Calculated properties

## RuIr5 (space group P4/mmm)
PET-OMat-S (machine-learned potential) results
cell volume per atom: 14 A^3/atom

## V2Pt2S3Se5 (space group Cm), P replacing S (site 2 of 3), 1-in-6 replacement
r2SCAN0 results
remark: doubtful: the moment doesn't fit the electron count, so bands are partly filled on this k-mesh
calculated maximum bandgap in the neighbourhood of the Fermi energy: 0.204 eV
calculated energy gap between occupied and unoccupied states: 0.000 eV
total magnetization of the cell: 3.5 μB
highest spin moment of any atom: 1.295 μB